Computed values

With MACE-MPA-0 (machine-learned potential), we obtain for Fe$_{2}$PtPdNi$_{2}$ (P4/mmm) an average volume per atom of 13.1 Å^3/atom.
Calculations on Hg$_{3}$BiI$_{3}$ (Pm) with rSCAN yield a calculated electronic band gap of 0.00 eV.
Calculations on the (110) facet of LaHfRh$_{2}$ (P4/mmm) (4.6 Å film) with HSEsol yield a calculated electronic band gap of 0.00 eV.
With DFT-r2SCAN, we obtain for a neutral C interstitial in Zr2AuAg (P4mm) (32-atom cell) a density of electronic states g(E) within roughly 0.4 eV on either side of the Fermi level of 0.536 states/eV per atom.
Calculations on a sheet of Pt2SSe3 with MS2 yield a calculated width of the largest electronic gap close to E$_{F}$ of 1.671 eV and a calculated ε(lowest unoccupied) − ε(highest occupied) of 1.671 eV.
Calculations on a neutral H interstitial in CaMgIn (I4/mmm) (30-atom cell) with DFT-PBEsol yield a density of electronic states g(E) within roughly 0.4 eV on either side of the Fermi level of 0.644 states/eV per atom.
With DFT-PBEsol, we obtain for the (100) facet of Ti$_{2}$Co (I4/mcm) (5.8 Å film) a specific surface energy of 2.43 J m-2.
With HISS, we obtain for the (110) surface of Ba2Cd (I4/mmm) (11.9 Å film) a calculated electronic band gap of 0.00 eV.